{"compound": "TlAg2SrTe4", "space_group": "I4mm", "method": "r²SCAN+rVV10", "average volume per atom [Å³ per atom]": 29.2}
{"compound": "Pd₂Ca₅N₆", "space_group": "No. 139", "method": "DFT (PBE)", "average volume per atom [Å³ per atom]": 15.4}
{"compound": "Be₄CoNb", "space_group": "No. 191", "method": "r2SCAN meta-GGA", "maximum local magnetic moment [μ_B]": 1.32, "μ0M [T]": 0.08, "abs((N_↑ − N_↓)/(N_↑ + N_↓)) at EF [%]": 5, "lowest energy among non-FM spin configurations, referenced to FM [meV per magnetic atom]": -41.6}
{"compound": "GdGaWO6", "space_group": "P321", "method": "r²SCAN+U", "calculated E_gap [eV]": 3.03}